{"formula": "orthorhombic ZrPd", "sg": "Cmcm", "xc": "LAK", "average volume per atom [A^3/atom]": 20}
{"formula": "Ru2MnGe", "sg": "Fm-3m", "xc": "PBEsol", "remark": "in its own antiferromagnetic order", "net magnetic moment μ [Bohr magnetons per atom]": 0.0}